Calculated properties

Task: estimate the DD-PBE0 on HSE06 geometries result for Ag(Si) in c-silicon (charge 0, spin 1/2, about Cs symmetry, nucleus: Si with 3 Si at 2.32 to 2.34 Å and 1 Ag at 2.45 Å, 4.0 Å from the atom with the most spin) (remark: not the lowest state that a search found; not HSE06's ground state; may be spin-contaminated; sensitive to the k-mesh).
Answer: spin-up minus spin-down electron count in the atom's Voronoi cell 0.196 electrons